DFT results

Sc3NiGa3Ge2(10-10) surface [P-62m] (17.2 Å thin film) was studied in DFT (LDA), where its electronic DOS in a window of about ±0.2 eV centered on the Fermi energy equals 0.455 states/eV per atom.

Within DFT-PBEsol, La4Ag3Sn(100) surface [I4/mmm] (13.5 Å thin film) is found to have an electronic DOS in a window of about ±0.2 eV centered on the Fermi energy of 1.131 states/eV per atom.

VIr5 [Cmmm] was studied in HISS, where its electronic DOS in a window of about ±0.2 eV centered on the Fermi energy equals 0.415 states/eV per atom.

The (110) surface of MgAuIn [F-43m] (4.5 Å film) was studied in DFT-PBEsol, where its electronic DOS in a window of about ±0.2 eV centered on the Fermi energy equals 0.661 states/eV per atom.

IrNiSn4(101) surface [P4/mmm] (14.5 Å thin film) was studied in DFT (r2SCAN), where its electronic DOS in a window of about ±0.2 eV centered on the Fermi energy equals 0.312 states/eV per atom.

Within r²SCAN+SOC, Ta2NbWC2(11-20) surface [P3m1] (7.7 Å thin film) is found to have an electronic DOS in a window of about ±0.2 eV centered on the Fermi energy of 0.623 states/eV per atom.

Within DFT-PBEsol, the (110) surface of Co2Pt [I4/mmm] (3.7 Å film) is found to have an electronic DOS in a window of about ±0.2 eV centered on the Fermi energy of 1.356 states/eV per atom, a spin polarisation near the Fermi level of -71.25 % and a maximum atom-resolved spin moment of 1.966 μ_B.

Within hybrid DFT (HSE06), the (100) surface of TaRhNiZn [I-4m2] (3.9 Å film) is found to have an electronic DOS in a window of about ±0.2 eV centered on the Fermi energy of 0.399 states/eV per atom.

Within hybrid DFT (HSE06), Sc4Rh2CuZn(10-10) surface [R-3m] (3.9 Å thin film) is found to have an electronic DOS in a window of about ±0.2 eV centered on the Fermi energy of 0.543 states/eV per atom.

Within r²SCAN+rVV10, the (010) surface of CrZrTaC3 [Imm2] (4.5 Å film) is found to have an electronic DOS in a window of about ±0.2 eV centered on the Fermi energy of 0.335 states/eV per atom, a spin polarisation near the Fermi level of 37.88 % and a maximum atom-resolved spin moment of 2.460 μ_B.

Within DFT-PBEsol, MgHfCuZn(110) surface [F-43m] (9.0 Å thin film) is found to have an electronic DOS in a window of about ±0.2 eV centered on the Fermi energy of 0.528 states/eV per atom.

Within r²SCAN+D3(BJ), Ta4Ru [I4/m] is found to have an electronic DOS in a window of about ±0.2 eV centered on the Fermi energy of 0.585 states/eV per atom.

A (110) surface slab of Ta2NbRu2Cu (approx. thickness 8 Å, Co instead of the outermost Ru) was studied in DFT (r2SCAN), where its electronic DOS in a window of about ±0.2 eV centered on the Fermi energy equals 0.785 states/eV per atom.

MgLaNiAl(110) surface [Cmc21] (4.0 Å thin film) was studied in hybrid DFT (HSE06), where its electronic DOS in a window of about ±0.2 eV centered on the Fermi energy equals 0.653 states/eV per atom.

Within OFR2, HfRuPtSi2 [I-4m2] is found to have an electronic DOS in a window of about ±0.2 eV centered on the Fermi energy of 0.360 states/eV per atom.

Within DFT (r2SCAN), Pd2Au6Al(100) surface [C2/m] (14.1 Å thin film) is found to have an electronic DOS in a window of about ±0.2 eV centered on the Fermi energy of 0.325 states/eV per atom.